First-principles data

amorphous SiO₂ with 4.1×10¹⁴ OH/cm², Si(NCO)4 adsorbed, 1.45 nm² slab cell, gas phase at 10 Pa by transition-state theory on HSE06-D3(BJ)//r²SCAN+rVV10 (remark: not checked against measurements; one patch of a glass that a learned potential made; the reference surface relaxed to a lower form; the slab has a lower form) => log10 of the equilibrium fractional coverage by the intact molecule, ignoring reactions (250 °C) -5.2
amorphous HfO₂ with 6.7×10¹⁴ OH/cm², (3-aminopropyl)triethoxysilane adsorbed, 1.19 nm² slab cell, gas phase at 10 Pa by transition-state theory on optB88-vdW//r²SCAN+rVV10 (remark: not checked against measurements; one patch of a glass that a learned potential made) => log10 of the equilibrium fractional coverage by the intact molecule, ignoring reactions (250 °C) 0.0
bare (0001) face of ruthenium, (dimethylamino)dimethyl(octyl)silane adsorbed, 1.57 nm² slab cell, gas phase at 10 Pa by transition-state theory on r²SCAN+rVV10 (remark: crowded by its periodic images) => log10 of the equilibrium fractional coverage by the intact molecule, ignoring reactions (250 °C) 0.0
bare (110) face of tungsten, hexamethyldisilazane adsorbed, 1.13 nm² slab cell, gas phase at 10 Pa by transition-state theory on r²SCAN+rVV10 => log10 of the equilibrium fractional coverage by the intact molecule, ignoring reactions (250 °C) -5.6
β-Si3N4(0001) with 6.0 OH and 6.0 NH per nm², carrying the product of O-H* + Ru(tmm)(CO)3 → O-Ru(CO)3(tmm·H)*, H2 adsorbed, 1.50 nm² slab cell, gas phase at 10 Pa by transition-state theory on ωB97M-V//r²SCAN+rVV10 (remark: not checked against measurements; the slab has a lower form) => log10 of the equilibrium fractional coverage by the intact molecule, ignoring reactions (250 °C) -7.5
amorphous Al2O3 with 7.2 OH per nm², carrying the product of MoCl5 → MoCl4* + Cl* (with one of the surface's O pulled off it and onto the Mo in the product's settled form, so that the unit has no bond to the surface), H2 adsorbed, 1.11 nm² cell, gas at 10 Pa by transition-state theory on rev-vdW-DF2//r²SCAN+rVV10 (remark: not checked against measurements; one patch of a glass that a learned potential made; the precursor's own reaction is doubtful; the slab has a lower form) => log10 of the equilibrium fractional coverage by the intact molecule, ignoring reactions (250 °C) -7.0
bare TiN(100) surface, tetrakis(dimethylamido)zirconium adsorbed on a full inhibitor layer of acetylacetone (enol) (bound by Hacac → C5H7O2* + ½ H2; 3.4 per nm²), 1.78 nm² slab cell, gas phase at 10 Pa by transition-state theory on r²SCAN+rVV10 (remark: not checked against measurements; its electronic state is in doubt; with estimated vibrations) => log10 of the equilibrium fractional coverage by the intact molecule, ignoring reactions (250 °C) -9.1
bare (111) face of copper, RuO4 adsorbed on a full inhibitor layer of hexafluoroacetylacetone (enol) (bound by Hhfac → C5HO2F6* + ½ H2; 2.7 per nm²), less one molecule per cell,, 1.48 nm² slab cell, gas phase at 10 Pa by transition-state theory on r²SCAN+rVV10 (remark: not checked against measurements; with estimated vibrations) => log10 of the equilibrium fractional coverage by the intact molecule, ignoring reactions (250 °C) 0.0